First-principles data

BiGaPt₆ (space group P4/mmm) by revTPSS -> density of states within about 0.4 eV of the Fermi level 0.518 states/eV per atom
CdZnSeTe (space group R3m), (11-20) surface, 4.4 Å film by HSE06@PBE -> ionization energy 6.14 eV